LAK run on V2P (space group Pnma), r2SCAN structure, axes b < a < c finished: average carrier speed at the Fermi level = 3.49 ×10⁵ m/s
LAK + Boltzmann transport with a constant mean free path run on tetragonal TlCu₂Se₂ (space group I4/mmm, no. 139), r2SCAN structure (remark: the same calculation in r2SCAN missed its lab check; so anisotropic that a polycrystal's value can lie far from the mean) finished: normal Hall coefficient at 295 K (low field along a, negative for n-type conduction) = 1.82 ×10⁻¹⁰ m³/C, normal Hall coefficient at 295 K in a weak magnetic field parallel to c (negative for n-type conduction) = 4.10 ×10⁻¹⁰ m³/C, ordinary RH at 295 K (low-field limit, directional average, negative if electron-like) = 2.58 ×10⁻¹⁰ m³/C